Computed values

Crystal  Space group  Case  Method  Calculated lowest direct band-gap energy E$_{dir}$ [eV]  expt.
HgH$_{2}$  #136  -  HSE03  3.545  -
α-B  #166  (0001) plane strained biaxially by -1%  r2SCAN0  2.872  B (amorphous): smallest direct gap 2.08 eV (298 K, onset of direct absorption, tentative assignment, 0.37 um film, optical absorption)